Computed values

- Mn$_{2}$CoZn (F-43m): GGA-PBEsol (remark: doubtful) elastic constant C12 138.7 GPa, elastic constant C44 128.8 GPa, largest spin moment on one atom 2.638 μB, Poisson's ratio (Hill average) 0.300, longitudinal speed of sound in a polycrystal 5.516 km/s, transverse speed of sound in a polycrystal 2.948 km/s
- Nb2NiGe2 (C2/m), (100) surface, 4.3 Å film: HSE06 hybrid DFT computed band gap 0.00 eV
- CaGa2SiN4 (I-42m), (100) surface, 9.8 Å film: HSE06 hybrid DFT ionization energy 6.00 eV
- (11-20)-oriented BaMnPtO$_{6}$ surface (P312), 10.2 Å thick layer: LDA+U (remark: doubtful: it includes the strain energy of another functional's geometry) surface energy 1.22 J/m2
- V$_{7}$Ge (Pm-3), In-on-Ge substitution, 1/4 substitution: HSE06 hybrid DFT density of states within about 0.4 eV of the Fermi level 0.718 states/eV per atom
- Ni$_{3}$Cu$_{5}$In$_{4}$ (P-3m1): GGA-PBEsol volume 14.0 Å³/atom
- CrRh$_{3}$ (Pm-3m): GGA-PBEsol volume 13.1 Å³/atom
- YAuCuIn, thin film exposing the (110) face, thickness: approx. 10 Å: HSE06 hybrid DFT computed band gap 0.00 eV
- RuAl$_{2}$ (I4/mmm), Be-on-Al substitution, 1/18 substitution: HSE06 hybrid DFT (remark: doubtful: it includes the strain energy of another functional's geometry) substitution energy 0.99 eV
- Tl$_{3}$FeCl$_{5}$ (Fmmm), Cd-on-Tl substitution (9-fold site), 1/12 substitution: GGA-PBEsol net spin moment of the cell 15 μB, largest spin moment on one atom 3.198 μB
- LiSn$_{3}$BiTe$_{5}$, thin film exposing the (11-20) face, thickness: approx. 9 Å, indexing: ordered cell, substitution: Pb for outermost Sn: GGA-PBEsol electron affinity 3.89 eV
- In$_{3}$Ga$_{3}$P$_{2}$Sb$_{2}$As$_{2}$ (C2): r2SCAN meta-GGA hole mass (harmonic mean over directions) 0.075 m_e, energy of mixing from In3Ga3P2Sb4 and In3Ga3P2As4 in the C222 structure 7.673 meV/atom